## orthorhombic GaAl2B2Sb5 (Imm2)
PET-OMAD-S (machine-learned potential) results
Voigt–Reuss–Hill shear modulus: 34.21 GPa
polycrystalline Young's modulus (Hill): 87.40 GPa
isotropic Poisson ratio (VRH): 0.278
empirical Vickers hardness estimate: 5.165 GPa
polycrystalline longitudinal elastic wave velocity vl: 4.617 km/s
transverse sound velocity vt of the polycrystalline aggregate: 2.562 km/s

## cubic Al8AsN7 (F-43m)
GGA-PBEsol results
Voigt–Reuss–Hill shear modulus: 89.53 GPa
polycrystalline Young's modulus (Hill): 228.1 GPa
elastic stiffness constant C11: 238.4 GPa
elastic stiffness constant C12: 132.9 GPa
elastic stiffness constant C44: 127.6 GPa
frequency of the highest optical mode at Γ in the computed cell: 660.0 cm^-1

## tetragonal Ti3Pt2Al (P4/mmm)
PET-OMat-S (machine-learned potential) results
Voigt–Reuss–Hill shear modulus: 76.21 GPa
polycrystalline Young's modulus (Hill): 195.9 GPa
elastic stiffness constant C11: 255.9 GPa
elastic stiffness constant C12: 93.70 GPa
elastic stiffness constant C13: 112.2 GPa
elastic stiffness constant C33: 223.0 GPa

## tetragonal Ti4RhIn (P4/mmm)
MACE-MPA-0 (machine-learned potential) results
Voigt–Reuss–Hill shear modulus: 48.53 GPa
polycrystalline Young's modulus (Hill): 129.0 GPa
elastic stiffness constant C11: 212.1 GPa
elastic stiffness constant C12: 90.82 GPa
elastic stiffness constant C13: 111.0 GPa
elastic stiffness constant C33: 124.4 GPa

## BaCa3Ge8 (R32)
PET-MAD-S 1.6 (machine-learned potential) results
Voigt–Reuss–Hill shear modulus: 10.50 GPa
polycrystalline Young's modulus (Hill): 29.50 GPa
elastic stiffness constant C11: 70.00 GPa
elastic stiffness constant C12: 51.30 GPa
elastic stiffness constant C13: 33.46 GPa
elastic stiffness constant C33: 87.36 GPa

## tetragonal MnFe2Rh (I4/mmm)
MACE-MPA-0 (machine-learned potential) results
Voigt–Reuss–Hill shear modulus: 79.13 GPa
polycrystalline Young's modulus (Hill): 199.1 GPa
elastic stiffness constant C11: 231.5 GPa
elastic stiffness constant C12: 106.0 GPa
elastic stiffness constant C13: 106.8 GPa
elastic stiffness constant C33: 156.0 GPa

## rhombohedral CdInSbSe (R3m)
PET-OMAD-S (machine-learned potential) results
Voigt–Reuss–Hill shear modulus: 19.15 GPa
polycrystalline Young's modulus (Hill): 50.14 GPa
elastic stiffness constant C11: 74.33 GPa
elastic stiffness constant C12: 31.20 GPa
elastic stiffness constant C13: 26.22 GPa
elastic stiffness constant C33: 78.02 GPa

## triclinic Cs2Sb2STe2Se (P1)
PET-OMAD-S (machine-learned potential) results
Voigt–Reuss–Hill shear modulus: 3.48 GPa
polycrystalline Young's modulus (Hill): 9.33 GPa
isotropic Poisson ratio (VRH): 0.338
polycrystalline longitudinal elastic wave velocity vl: 1.788 km/s
transverse sound velocity vt of the polycrystalline aggregate: 0.884 km/s
Debye characteristic temperature from elastic data: 85.84 K

## rhombohedral Sr2AuAs (R3m)
GGA-PBEsol results
Voigt–Reuss–Hill shear modulus: 15.17 GPa
polycrystalline Young's modulus (Hill): 39.37 GPa
relative energy E_rel (reference: Fm-3m structure): 134.4 meV per atom
isotropic Poisson ratio (VRH): 0.298
polycrystalline longitudinal elastic wave velocity vl: 2.999 km/s

## triclinic Cu2ZnGeTe2Se2 (P1)
SevenNet-l3i5 (machine-learned potential) results
Voigt–Reuss–Hill shear modulus: 19.24 GPa
polycrystalline Young's modulus (Hill): 51.69 GPa
frequency of the highest optical mode at Γ in the computed cell: 228.0 cm^-1
ΔE_mix vs. I-4 Cu2ZnGeTe4 and I-4 Cu2ZnGeSe4: 7.742 meV per atom
isotropic Poisson ratio (VRH): 0.344
polycrystalline longitudinal elastic wave velocity vl: 3.794 km/s

## monoclinic HgZn3S2Se2 (Pm)
MACE-MPA-0 (machine-learned potential) results
Voigt–Reuss–Hill shear modulus: 23.18 GPa
polycrystalline Young's modulus (Hill): 61.36 GPa
isotropic Poisson ratio (VRH): 0.324
polycrystalline longitudinal elastic wave velocity vl: 4.041 km/s
transverse sound velocity vt of the polycrystalline aggregate: 2.064 km/s
Debye characteristic temperature from elastic data: 240.0 K

## cubic Mo6SnPt (Pm-3)
optB88-vdW results
Voigt–Reuss–Hill shear modulus: 86.07 GPa
polycrystalline Young's modulus (Hill): 230.2 GPa
frequency of the highest optical mode at Γ in the computed cell: 240.1 cm^-1
isotropic Poisson ratio (VRH): 0.337
polycrystalline longitudinal elastic wave velocity vl: 5.569 km/s
transverse sound velocity vt of the polycrystalline aggregate: 2.761 km/s

## YZrP2 (R-3m)
PET-OMAD-S (machine-learned potential) results
Voigt–Reuss–Hill shear modulus: 66.63 GPa
polycrystalline Young's modulus (Hill): 167.8 GPa
elastic stiffness constant C11: 197.1 GPa
elastic stiffness constant C12: 60.66 GPa
elastic stiffness constant C13: 87.23 GPa
elastic stiffness constant C33: 180.1 GPa

## monoclinic Na6AsPS8 (Pm)
GGA-PBEsol results
Voigt–Reuss–Hill shear modulus: 5.23 GPa
polycrystalline Young's modulus (Hill): 14.59 GPa
frequency of the highest optical mode at Γ in the computed cell: 543.8 cm^-1
ΔE_mix vs. Pmn21 Na3AsS4 and Pmn21 Na3PS4: 0.256 meV per atom
isotropic Poisson ratio (VRH): 0.396
polycrystalline longitudinal elastic wave velocity vl: 3.916 km/s

## monoclinic CaAs2N4 (Cc)
PET-OMat-S (machine-learned potential) results
Voigt–Reuss–Hill shear modulus: 38.97 GPa
polycrystalline Young's modulus (Hill): 97.76 GPa
frequency of the highest optical mode at Γ in the computed cell: 940.8 cm^-1
isotropic Poisson ratio (VRH): 0.255
polycrystalline longitudinal elastic wave velocity vl: 5.400 km/s
transverse sound velocity vt of the polycrystalline aggregate: 3.099 km/s

## monoclinic CoAlSi (P21/m)
MACE-MPA-0 (machine-learned potential) results
Voigt–Reuss–Hill shear modulus: 78.38 GPa
polycrystalline Young's modulus (Hill): 202.0 GPa
isotropic Poisson ratio (VRH): 0.289
polycrystalline longitudinal elastic wave velocity vl: 7.558 km/s
transverse sound velocity vt of the polycrystalline aggregate: 4.120 km/s
Debye characteristic temperature from elastic data: 572.2 K